Calculated properties

| Formula | Space group | Case | Theory | Remark | Result |
|---|---|---|---|---|---|
| bare Ru(0001) versus β-Si3N4(0001) with 6.0 OH and 6.0 NH per nm² | - | initial uptake of bis(ethylcyclopentadienyl)ruthenium after the inhibitor aniline (100 Pa; a full layer wherever it stays), precursor at 10 Pa | transition-state theory on rev-vdW-DF2//r²SCAN+rVV10 (no better than guessing on published processes) | this method missed its lab check on sticking probabilities; first steps on ideal surfaces, not a film's selectivity; the slab has a lower form; this approach missed its lab check on selectivity; uptake on Ru(0001) may be too high | log10 of the uptake rate on Ru(0001) over that on hydroxylated Si3N4 (150 °C) 22.0; log10 of the uptake rate on Ru(0001) over that on hydroxylated Si3N4 (250 °C) 17.6; log10 of the uptake rate on Ru(0001) over that on hydroxylated Si3N4 (350 °C) 14.4 |
| gas-phase dissociative ionization e⁻ + GaMe2(OH2) → GaMe(OH2) + CH3⁺ + 2 e⁻ | - | - | ωB97M-V//ωB97X-D3(BJ) | not checked against measurements | thermochemical threshold energy at 0 K 11.19 eV |
| reaction CH₃CH₂CH₃(a) → CH₃CH₂CH₂(a) + H(a) on Al-terminated γ-TiAl(110) | - | - | r²SCAN+rVV10//rev-vdW-DF2 | the same calculation in rev-vdW-DF2 missed its lab check; the slab's lower magnetic state isn't used | activation barrier from the adsorbed reactant 1.52 eV; energy of the transition state relative to the gas-phase reactant 1.26 eV |
| Si | Fd-3m | in tension along [100], other stresses relaxed | r²SCAN | - | strain energy (at 1% tensile strain) 0.9 meV/atom; strain energy (at 2.5% tensile strain) 5.4 meV/atom; strain energy (at 5% tensile strain) 21.7 meV/atom; strain energy (at 7.5% tensile strain) 48.9 meV/atom; strain energy (at 10% tensile strain) 86.9 meV/atom; strain energy (at 12.5% tensile strain) 135.4 meV/atom |
| cubic scandia | - | Sc monovacancy paired with interstitial H, in its lowest form at each charge | HSE06 | not checked against measurements | lowest principal value of the elastic dipole (positive if it expands the crystal) (charge -2, Fermi level at the valence band top) 2.5 eV; middle principal value of the elastic dipole (positive if it expands the crystal) (charge -2, Fermi level at the valence band top) 7.9 eV; highest principal value of the elastic dipole (positive if it expands the crystal) (charge -2, Fermi level at the valence band top) 8.3 eV |
| beta-gallium(III) oxide | C2/m | N-for-O substitution paired with a Ga monovacancy, charge +3, spin 1/2, on the Ga site with 4 O at a mean 1.84 Å and the O site with 3 Ga at a mean 1.91 Å, about Cs symmetry, nucleus: O with 3 Ga at 1.86 to 1.92 Å, 3.89 Å from the atom with the most spin | DD-PBE0 on HSE06 geometries | - | isotropic ¹⁷O hyperfine coupling a -7.69 MHz; axial ¹⁷O hyperfine coupling b (A∥ = a + 2b) -1.44 MHz; quadrupole coupling eQVzz/h of ¹⁷O 6.07 MHz; net spin on the atom (in its Voronoi cell) 0.008 electrons |
| OsSi | Pm-3m | r2SCAN structure | r²SCAN + SOC | - | ballistic conductance per area (across the (001) plane) 0.349 ×10¹⁵ S/m²; ballistic conductance per area (across the (110) plane) 0.333 ×10¹⁵ S/m²; ballistic conductance per area (across the (111) plane) 0.332 ×10¹⁵ S/m² |
| solid C12H28O4Si (SMILES CC(C)O[Si](OC(C)C)(OC(C)C)OC(C)C) | - | molecular crystal, space group I41/a, 2 formula units per primitive cell | rev-vdW-DF2 | - | mean Si-O bond length 1.641 Å; shortest intermolecular H-H contact 2.34 Å; shortest intermolecular C-H contact 2.91 Å; shortest intermolecular O-H contact 2.67 Å |
| a-InGaZnO₄ at a low density of 4.75 g/cm³ | - | O atom (bonded to 1 In and 2 Ga; 2.64 Å from the defect) at an O vacancy holding two H (charge +2; as one H on metal and a hydroxyl; the missing O was bonded to 2 In, 1 Ga and 1 Zn; nearest metals Ga at 1.9 Å, In at 2.2 Å, In at 2.6 Å, Zn at 2.6 Å and Zn at 3.5 Å) | r²SCAN | such values missed their lab check; a learned potential made the glass | quadrupole coupling C_Q of ¹⁷O -4.71 MHz; field-gradient asymmetry η 0.65 |
| isolated neutral Ar–Hg diatomic system | - | lowest electronic state found | scalar-relativistic r²SCAN | - | highest occupied orbital energy (0.7 Å apart) -3.50 eV; highest occupied orbital energy (0.8 Å apart) -3.65 eV; highest occupied orbital energy (0.9 Å apart) -3.75 eV; highest occupied orbital energy (1 Å apart) -3.83 eV; highest occupied orbital energy (1.1 Å apart) -3.82 eV; highest occupied orbital energy (1.2 Å apart) -3.78 eV |
| α-gallium nitride | - | Ge-for-Ga substitution paired with a Ga monovacancy, charge -1, spin 1/2, about Cs symmetry, nucleus: N with 3 Ga at 1.92 Å, with the most spin | PBEsol on HSE06 geometries | - | isotropic ¹⁴N hyperfine coupling a 23.6 MHz; axial ¹⁴N hyperfine coupling b (A∥ = a + 2b) 27.5 MHz; quadrupole coupling eQVzz/h of ¹⁴N 2.03 MHz; net spin on the atom (in its Voronoi cell) 0.602 electrons |
| N vacancy with added F near the interface of SiO2 on the polar faces of GaN | - | 1.3 Å into the GaN from interface 1, the Ga face, (0001), of GaN against SiO2 | HSE06 | one site in one model; its depth differs with its charge; this method missed its lab check | isotropic Ga-69 hyperfine coupling of the atom with the most spin (charge state +1) 4509.2 MHz |
| Ge(110) surface with all other sites capped by H | - | band of the bend of GeH bonded to three Ge (2 modes per cell) at the reacting site before the step SiH2Cl2(g) → SiHCl2* + H* (at two bonded surface atoms (bare Ge and bare Ge)), 1.4 nm² cell | rev-vdW-DF2 | not checked against measurements | infrared intensity (per cell, field normal to the surface) 1.7 km/mol |
| EtI adsorbed on amorphous Si2N2O with 1.7 NH2, 3.4 OH and 3.4 NH per nm² | - | coverage 0.85 per nm², intact | rev-vdW-DF2//r²SCAN+rVV10 | not checked against measurements; one small patch, and a learned potential made the glass; the surface is metastable, as it has a lower form | adsorption energy (negative if bound) -0.49 eV |
| the gas-phase dissociation Ti(NH2)(NMe2)2 → Ti(NH2)(NMe2) + NMe2 | - | - | PBE0-D3(BJ)//ωB97X-D3(BJ) | not checked against measurements; a structure keeps a stray imaginary mode | bond dissociation energy at 0 K 3.45 eV |
| the aqueous cleavage of the Si-Ge bond of SiH2(OH)-GeH3 (a cluster model of SiGe) by HF | - | 3 further explicit waters, etchant at 1 mol/L, associative path | PBE0-D3(BJ)/SMD//B3LYP-D4 | this method missed its lab check; in ωB97M-V/SMD it lies below a neighboring minimum, so is no barrier from that side | Gibbs energy of the first transition state relative to the separated reactants (Si-F forms and 2 H transfers, 25 °C) 53.9 kJ/mol; Gibbs energy of the third transition state relative to the separated reactants (2 H transfers, 25 °C) 47.4 kJ/mol |